Computed values

Calculations on NbPtS4 [P-3m1] with r2SCAN+D3(BJ) yield a calculated energy band gap of 0.00 eV.